| compound | space group | case | functional | remark | surface energy [J/m2] |
|---|---|---|---|---|---|
| Cs4SrBr6 | R-3c | (10-11) surface | r2SCAN+rVV10 | - | 0.26 |
| ZrPdGa₂(110) | Pnma, #62 | - | DFT-r2SCAN | - | 1.63 |
| Pd₂BiSb(10-11) | P-6m2, #187 | - | r2SCAN+rVV10 | - | 0.99 |
| YIr2Si2 | I4/mmm | (103) surface | DFT-r2SCAN | - | 1.87 |
| KCu₂VS₄(010) | Ama2, #40 | - | DFT-r2SCAN | - | 0.15 |
| Th₃TlC(100) | Pm-3m, #221 | - | r2SCAN+rVV10 | - | 1.28 |
| wurtzite-derived orthorhombic ZnSnN₂(120) | Pna2₁, #33 | - | DFT-r2SCAN | - | 1.58 |
| W₂Al₃Ge(001) | C2, #5 | - | DFT-r2SCAN | - | 1.97 |
| YRh₅(0001) | P6/mmm, #191 | - | DFT-r2SCAN | - | 2.11 |
| BaLa₂ZnS₅(101) | I4/mcm, #140 | - | DFT-r2SCAN | - | 0.70 |
| ErCu4Be | R3m | (11-23) surface | DFT-r2SCAN | - | 1.73 |
| G-phase Sc₆Co₁₆Si₇(100) | - | - | DFT-r2SCAN | - | 2.05 |
| Sr₂Bi(110) | I4/mmm, #139 | - | DFT-r2SCAN | perhaps lowered by a distortion | 0.44 |
| N2SeS2O2 | C2/c | (20-1) surface | r2SCAN+rVV10 | - | 0.19 |
| UV₂O₆(11-20) | P-31m, #162 | - | DFT-r2SCAN | - | 1.16 |
| BaNiTeO₆(10-11) | P312, #149 | no spin | DFT-r2SCAN | may be polar | 1.06 |
| In31TcTe16S32 | P1 | (10-1) surface | r2SCAN+rVV10 | may be polar | 0.52 |
| Ag₂GeTeSe₂(121) | Imm2, #44 | - | r2SCAN+rVV10 | - | 0.40 |
| Zr₈C₃N₂(20-1) | C2/m, #12 | - | r2SCAN+rVV10 | - | 2.02 |
| Y₂Se₃(0001) | R-3m, #166 | - | r2SCAN+D4 | - | 0.10 |
| BaCdO₂(014) | Pnma, #62 | - | DFT-r2SCAN | - | 0.88 |
| Pd₁₃Sn₂(-113) | P-1, #2 | - | RPBE | - | 1.00 |
| HfRh₃B(310) | Pm-3m, #221 | - | r2SCAN+rVV10 | - | 2.66 |
| AgHg₂InSe₄(31-3) | Cm, #8 | - | DFT-r2SCAN | - | 0.24 |